formula & case & functional & remark & Δ$_r$H(298 K) [eV] \\
\hline
reaction 4 MoOCl3(g) + 4 CO(g) → Mo(s) + 3 MoCl4(g) + 4 CO2(g) & - & CCSD(T) with measured sublimation enthalpies & - & -2.39 \\
reaction Rh(CH2CHCH2)(CO)2(g) + 6 HCOOH(g) → Rh(s) + 11 CO(g) + 11/2 H2(g) + 3 H2O(g) & - & ωB97M(2) with measured sublimation enthalpies & the same calculation in ωB97M-V missed its lab check & 5.86 \\
reaction Ru(acac)2(CO)2(g) + 2 SiH4(g) → Ru(s) + 2 SiH3OC(CH3)(CHC(CH3)(O))(g) + 1/2 C2H4(g) + CO2(g) & acac: acetylacetonate & ωB97M(2) with measured sublimation enthalpies & the same calculation in ωB97M-V missed its lab check & -0.65 \\
reaction Ir(CH2CHCHCH2)Cp(g) + 9 HCOOH(g) → Ir(s) + 18 CO(g) + 29/2 H2(g) & - & CCSD(T) with measured sublimation enthalpies & - & 11.63 \\